DFT results

GGA-PBEsol predicts that InPO4 (I-4) has an energy of formation of -2.02 eV/atom. SCAN gives Cu2RhTi (P4/mmm, tetragonal) an energy of formation of -0.35 eV/atom. HISS predicts that AlInS4Zn (I-4, tetragonal) has a calculated band gap of 3.91 eV. GGA-PBEsol predicts that Mg4S2SeTe (Pm, monoclinic) has a static permittivity of 7.6. HSE06 gives H4Na4S3Te (Cm, monoclinic) a density of 2.400 g/cm³, a mean distance to the nearest neighbour of 1.885 Å, a lattice constant a of 12.81 Å, a lattice constant b of 4.797 Å, a lattice constant c of 8.556 Å and a β of the conventional cell of 122.6 °. r²SCAN+D3(BJ) predicts that BBaNaO3 (C2/m, monoclinic) has a lowest optical phonon at the zone centre (negative if imaginary) of 82.96 cm⁻¹, a mean electronic relative permittivity of 2.977 and a long-wavelength refractive index (mean over directions) of 1.726. LDA gives CoHfMoTi (P4mm, tetragonal) a volume of 14.8 Å³/atom. HSE06 gives Cu2HgSiSTe2Se (Cm) an energy of formation of -0.33 eV/atom. GGA-PBEsol gives Ir2Te (P6_3/mmc, hexagonal) a bulk modulus of 207 GPa. GGA-PBEsol gives HfTaRh2 (P-1) an energy of formation of -0.61 eV/atom. GGA-PBEsol gives MgZn3S2Te2 (R3m) (remark: doubtful) a lattice thermal conductivity along the c axis at 300 K of 2.815 W/(m K). r²SCAN predicts that Ge4Se2SnTe3 (Cm, monoclinic) has an elastic Debye temperature of 206.4 K. r²SCAN+D3(BJ) gives Hf2S2Te4Zr (C2/m, monoclinic) a mean distance from Te to its 3 nearest neighbours of 2.895 Å. r²SCAN predicts that Be2Cd3Te6Zn (P1, triclinic) has a mean electron mass of 0.14 m_e. GGA-PBEsol gives rock-salt SrSe (Fm-3m) (-2.4% biaxial strain in the (001) plane) a calculated band gap of 1.90 eV. As measured, unstrained SrSe (NaCl type, Fm-3m) has a band gap of 3.81 eV (single crystal, 2 K, indirect, X conduction band to Γ valence band). MACE-MPA-0 (machine-learned potential) gives B2PSeTi4 (P-6m2, hexagonal) (remark: without LO-TO splitting) a top optical phonon of 402 cm-1. GGA-PBEsol gives SrPdF6 (R-3) a static permittivity of 5.5. r²SCAN gives S4SnZn3 (P4/mmm, tetragonal) a volume of 18.3 Å³/atom. r²SCAN+D3(BJ) gives MoS4Zr (Pm, monoclinic) a lattice constant a of 5.907 Å, a lattice constant b of 3.337 Å, a lattice constant c of 6.312 Å, a density of 4.419 g/cm³, a mean distance to the nearest neighbour of 2.448 Å and a β of the conventional cell of 107.7 °. GGA-PBEsol gives Al2CuPd4Zn (Cmmm, orthorhombic) a lattice constant a of 5.661 Å, a lattice constant b of 6.811 Å, a lattice constant c of 5.652 Å, a density of 9.273 g/cm³ and a mean distance to the nearest neighbour of 2.626 Å. GGA-PBEsol predicts that Ca2AgMg (Amm2) has a volume of 28.6 Å³/atom. MGGAC gives Pb3Te4Zn (C2/m, monoclinic) (keeping the Pb3CdTe4 lattice) a calculated band gap of 0.59 eV. GGA-PBEsol predicts that ScAuS2 (P3m1) has a calculated smallest direct gap of 1.195 eV. GGA-PBEsol gives Cu3Ga2Al (P4/mmm) a lowest optical phonon at the zone centre (negative if imaginary) of 89.26 cm⁻¹.